We ran r²SCAN+D3(BJ) on In2Al3P4As [Imm2] and found that its directionally averaged hole effective mass (harmonic mean) is 0.402 m0.